Calculated properties

With Meep, on r2SCAN with the gap of HSE06, we obtain for pyrochlore cadmium pyrotantalate a wire-grid polarisation extinction ratio for 365 nm light of 0.1 dB and a wire-grid transmission for the passed polarisation at 365 nm of 96 %.
Calculations on glaserite-type Rb<sub>3</sub>NaRu<sub>2</sub>O<sub>8</sub> with Meep, on r2SCAN with the gap of HSE06 yield a wire-grid polarisation extinction ratio for 365 nm light of 1.7 dB and a wire-grid transmission for the passed polarisation at 365 nm of 90 %.
Calculations on Y<sub>5</sub>Re<sub>2</sub>O<sub>12</sub> (C2/m) (gap: own, wavelength: 365, period: 100, width: 30, height: 150) with Meep, on r2SCAN yield a wire-grid polarisation extinction ratio for 365 nm light of 2.7 dB and a wire-grid transmission for the passed polarisation at 365 nm of 90 %.
Calculations on NbNiP (Pnma) with Meep, on r2SCAN+rVV10 yield a wire-grid polarisation extinction ratio for 365 nm light of 34.6 dB and a wire-grid transmission for the passed polarisation at 365 nm of 64 %.
Calculations on luzonite-type In<sub>3</sub>GaAs<sub>4</sub> (P-43m) with Meep, on r2SCAN+rVV10 with the gap of HSE06 yield a wire-grid polarisation extinction ratio for 365 nm light of 23.7 dB and a wire-grid transmission for the passed polarisation at 365 nm of 68 %.
With Meep, on r2SCAN, we obtain for YSnGe (Cmcm) a wire-grid polarisation extinction ratio for 365 nm light of 31.2 dB and a wire-grid transmission for the passed polarisation at 365 nm of 66 %.
Calculations on Sc<sub>2</sub>Pd (Fd-3m) with Meep, on r2SCAN yield a wire-grid polarisation extinction ratio for 365 nm light of 26.4 dB and a wire-grid transmission for the passed polarisation at 365 nm of 65 %.
With Meep, on r2SCAN with the gap of HSE06, we obtain for KGd<sub>2</sub>CuSe<sub>4</sub> (Cmcm) a wire-grid polarisation extinction ratio for 365 nm light of 9.0 dB and a wire-grid transmission for the passed polarisation at 365 nm of 82 %.